ferroelectric orthorhombic hafnia, Ti_Hf–H_i, charge -3, spin 1, about C1 symmetry, nucleus: Hf with 7 O at 2.05 to 2.22 Å, 3.46 Å from the atom with the most spin
functional: HSE
remark: the electron may be partly the host's own
atomic spin population (Voronoi partitioning): 0.005 electrons
d-projected spin magnetization within the atom's PAW sphere: 0.005 electrons

reaction Rh(EtCp)(chd)* → Rh(cyclo[C(CHCH3)CHCHCHCH])(chd)* + H* on Rh(111) precovered with 5.7 NH per nm², 1.57 nm² cell, chd: 1,3-cyclohexadiene
functional: optB88-vdW//rev-vdW-DF2
remark: the same calculation in rev-vdW-DF2 missed its lab check on clean surfaces' barriers; the barrier may be too high, as the path starts above the reactants' lowest state
intrinsic activation energy of the surface step, from the adsorbed reactant: 1.49 eV

bond-breaking step MoOCl3* → MoCl3* + oxygen adatom on molybdenum (110) with a preadsorbed C2H5 density of 3.6 nm⁻², lateral cell area: 1.12 nm²
functional: harmonic transition-state theory on r2SCAN+rVV10//rev-vdW-DF2
remark: the same calculation in rev-vdW-DF2 missed its lab check on clean surfaces' barriers; it may split as it lands; the layer rearranges into a higher form than its reference, and a lower one may exist; only an estimate, as no saddle converged; may be too fast, as any rise to the separated fragments isn't counted
log10(k1/s⁻¹), forward step, T = 200 °C: 8.4
log10(k1/s⁻¹), forward step, T = 300 °C: 9.1
log10(k1/s⁻¹), forward step, T = 400 °C: 9.6

the aqueous cleavage of the Si-O bond of Si(OH)F2-OSiH3 (a cluster model of SiO2) by HF, no further explicit waters, etchant at 1 mol/L, associative path
functional: ωB97M-V/SMD//B3LYP-D4
remark: this method missed its lab check
Δ‡G at 25 °C (greatest increase from the reactants or any preceding local minimum): 94.9 kJ mol⁻¹
log10 of the pseudo-first-order Eyring rate constant per bond in s⁻¹ at 25 °C and 1 mol/L etchant: -3.8
log10 k_Eyring (second order, per bond, k in L mol⁻¹ s⁻¹, dilute limit, 25 °C): -3.8

P at the Σ27 (115)[1-10] symmetric tilt grain boundary in fcc Cu, substituting for Cu, 3.01 solute atoms per nm²
functional: r²SCAN
remark: may depend on the cell's size
nearest-neighbor P-Cu distance (shortest): 2.40 angstrom
shortest P-P contact: 2.53 angstrom
Bader charge of the P solute: -0.43 e
extra boundary-normal displacement of the grains compared with the clean boundary (positive = expansion): 0.00 angstrom

clean β-Ga2O3(010) slab, Cl atom (bonded to 2 Ga of the surface) of reacted Cl2 (split into Cl (on O) and Cl (on Ga)), adsorbed at a surface density of 0.73 × 10¹⁴ per cm²
functional: HSE06 ΔSCF on r2SCAN+rVV10 geometries
remark: not checked against measurements; the surface is metastable, as it has a lower form; other products may be lower
Cl 2p3/2 BE shift (reference: Cl attached to Cl in Cl2 vapor): -2.35 eV

single interstitial Mo atom in a-SrTiO3, for q = 0, averaged over cells with only the lowest-energy site of each counted
functional: r2SCAN+rVV10 on r2SCAN geometries
remark: not checked against measurements; a learned potential made the glass
solution energy referenced to bulk Mo: 2.59 eV
insertion energy relative to an isolated Mo atom: -3.40 eV

4H-silicon carbide (space group P63mc), S_C–N_i, 4H polytype, charge 0, spin 1/2, on the hexagonal site of C, about C1 symmetry, nucleus: N with 1 S at 1.59 Å and 2 Si at 1.71 to 1.73 Å, part of the defect, 3.07 Å from the atom with the most spin
functional: PBEsol on HSE06 geometries
remark: this charge is never the stable one; the sign means little, as η is near 1
¹⁴N NQCC: 3.13 MHz

V_O with added S near the a-HfO2/a-InGaZnO4 interface, in the amorphous HfO2, 5.7 Å away from interface 1
functional: HSE
remark: one site in one model; a metastable level; the passivant doesn't stay bonded at the defect; includes a wider rearrangement of the stack; its depth differs with its charge; this method missed its lab check
(+5/+4) charge transition level above the VBM of amorphous InGaZnO4: 2.24 eV

gas-phase dissociation Sn(Me-amd)2 → Sn(Me-amd) + Me-amd, Me-amd: N,N'-dimethylacetamidinato
functional: B2GP-PLYP-D3(BJ)//ωB97X-D3(BJ)
remark: not checked against measurements
BDE at 0 K: 3.26 eV

Pca2₁ Hf0.5Zr0.5O2 with La on 6.25% and Ta on 6.25% of the cation sites, (001)-oriented film, ε = +2% (biaxial), one Hf14Zr14La2Ta2O64 special quasirandom structure, monodomain, x1 along the long cell axis, x3 along P referenced to fluorite
functional: r²SCAN
remark: not checked against measurements
e33 piezoelectric coefficient: -3.13 C/m2
e31 piezoelectric coefficient: -5.94 C/m2
e32 piezoelectric coefficient: -3.21 C/m2
e15 piezoelectric coefficient: -0.96 C/m2
e24 piezoelectric coefficient: 0.12 C/m2

(0001) face of beta-Si3N4 bearing 6.0 fluorine atoms and 6.0 NH groups per square nanometer, etch step (*N)2(*NH)SiF + HF(g) + H2O(g) → (*N)(*NH)SiF2 + *NH + H2O(g) (HF breaking the Si-N back bond (to *N), with H2O as the proton's relay), 1.50 nm² slab model
functional: HSE06-D3(BJ)//r2SCAN+rVV10 with a ωB97M-V cluster correction
remark: not checked against measurements; a better way to the gas may need less
desorption energy E_des of the volatile product: 0.40 eV

antipolar orthorhombic (Pbca) Hf0.5Zr0.5O2 with La on 12.5% of the cation sites and compensating vacancies on 3.12% of the O sites, clamped to the polar phase's (001) plane at +2% biaxial strain, in its own lowest orientation, one quasi-random Hf14Zr14La4O62 cell
functional: LDA
remark: not checked against measurements
shortest lattice parameter of the pseudocubic cell: 4.967 angstrom
intermediate edge length of the pseudocubic cell: 5.169 angstrom
maximum pseudocubic lattice parameter: 5.332 angstrom

the reaction CCHCH2CHCCHCHCO* → CHCHCCHCH2CHC* + CO* on Pt(111)
functional: optB88-vdW//rev-vdW-DF2
remark: not checked against measurements
reaction energy relative to isolated adsorbed species, without coadsorbate interactions: -0.56 eV

monoclinic zirconium dioxide, Mg_Zr, total spin moment of 1 μB in the +1 charge state and 0 μB in the 0 charge state
functional: HISS
remark: the same atoms are lower as another defect; the host itself traps this carrier about as well; this method missed its lab check
donor level (1+/0) above Ev: 1.25 eV
donor level (1+/0) below Ec: 4.88 eV

elementary step HCHO* ⟶ CH2* + O* on an Ir(111) surface precovered with hexafluoroacetylacetonate at 1.9 nm⁻², 1.61 nm² cell, hfac: hexafluoroacetylacetonate
functional: optB88-vdW//rev-vdW-DF2
remark: the same calculation in rev-vdW-DF2 missed its lab check on clean surfaces' barriers
intrinsic activation energy of the surface step, from the adsorbed reactant: 1.19 eV
Ea of the reverse step, with the products adsorbed apart as the reference: 1.23 eV

hydrogen transfer to the surface (CH3* → CH2* + H*) on Si-terminated NbSi2(10-12) with an initial Si adatom density of 11.7 nm⁻², lateral cell area: 1.53 nm²
functional: harmonic transition-state theory on RPBE//rev-vdW-DF2
remark: the layer has a lower arrangement that the search missed
log10(k1/s⁻¹), forward step, T = 200 °C: -4.6
log10(k1/s⁻¹), forward step, T = 300 °C: -1.5
log10(k1/s⁻¹), forward step, T = 400 °C: 0.7
log10 of the reverse rate coefficient in s⁻¹ per surface site at 300 °C, for unit coverages of the reacting species: -2.4

AlN(0001) terminated by NH2 on 75 % and NH3 on 25 % of the top-layer Al atoms, one impact of a neutral 25 eV Ar atom, impact along the surface normal, b = 0.88 Å relative to H 0.5 Å above the top and b = 0.77 Å relative to H 0.3 Å above the top, slab at 0 K, depths from the host's highest atom, sign negative above it
functional: r2SCAN molecular dynamics
remark: one trajectory, not a mean
projectile depth d(t = 1.2 fs): -3.35 angstrom
projectile depth d(t = 7.1 fs): -2.70 angstrom
projectile depth d(t = 13 fs): -2.06 angstrom
projectile depth d(t = 20.4 fs): -1.39 angstrom
projectile depth d(t = 35.5 fs): -0.78 angstrom
projectile depth d(t = 71.1 fs): -0.93 angstrom

Co/Si-terminated CoSi2(110) with one Co atom 3.8 Å below the surface replaced by Sb
functional: rev-vdW-DF2
height of Sb relative to the top atomic plane of the clean surface: -3.51 angstrom
displacement Δr of Sb from its nominal lattice site: 0.28 angstrom
closest antimony–silicon contact distance: 2.66 angstrom
Sb Bader charge: -0.33 e
Δr_max (host atoms): 0.66 angstrom

Pca2₁ HfO2 with 6.25% Ti on the cation sites, film orientation (111), biaxial strain -2%, one Hf30Ti2O64 SQS, switching path: uniform, polar ↔ spacer layer swap
functional: r2SCAN+rVV10
remark: this method missed its lab check; real films switch at far lower fields
intrinsic switching field from the maximum slope of the energy path, forward: 13.8 MV/cm
backward intrinsic coercive field (maximum-slope estimate from the switching path): 12.0 MV/cm

an extra Ir atom in organosilicate glass (SiCOH) with one methyl group to each Si, Fermi level at mid-gap
functional: r2SCAN+rVV10 on r2SCAN geometries
remark: not checked against measurements; the glass is a bond-switching model
equilibrium charge state: 0.00 e

a bilayer of MoSiGeN4 (N-Si-N-Mo-N-Ge-N from the bottom) on MoSi2N4 in AbBcBbA AbBcBbA stacking, sites lettered from the bottom, anions in capitals, strained to a common lattice
functional: HSE06-D3(BJ) on r2SCAN+rVV10 geometries
remark: not checked against measurements; sensitive to the layer spacing, which this method didn't relax
ΔE w.r.t. AbBcBbA BcCaCcB stacking: 92.16 meV per unit cell

wurtzite zinc(II) oxide (space group P63mc), interstitial Br diffusion, path: the lowest for long-range travel, charge -1
functional: r²SCAN
remark: a rival form or path lies close; not checked against measurements
lowest principal value of the migration dipole tensor, P_saddle − ⟨P_ground⟩ with the ground state averaged over its orientations (positive when it dilates the lattice): -9.1 eV
middle eigenvalue of ΔP = P_saddle − ⟨P_ground state⟩, with ⟨ ⟩ the average over orientations (positive for lattice expansion): -5.3 eV
maximum eigenvalue of the elastic dipole difference P_saddle − ⟨Pgs⟩, with ⟨ ⟩ the average over orientations (positive = expansive): -0.9 eV

zinc-blende gallium(III) phosphide, Sn_P, charge +1, spin 1, about C3v symmetry, nucleus: Ga with 3 P at 2.32 to 2.34 Å and 1 Sn at 2.64 Å, 2.64 Å from the atom with the most spin, mean of 3 alike
functional: PBEsol on HSE06 geometries
remark: the ground state is unsure
atomic spin population (Voronoi partitioning): 0.116 electrons